Computed values

monoclinic HfSi<sub>3</sub>Ge<sub>3</sub>C<sub>7</sub> (Cm, No. 8) was studied in GFN1-xTB (tight binding) (remark: doubtful: it includes the strain energy of another functional's geometry), where its ΔE<sub>mix</sub> vs. Imm2 HfSi<sub>6</sub>C<sub>7</sub> and Imm2 HfGe<sub>6</sub>C<sub>7</sub> equals -130.0 meV atom⁻¹.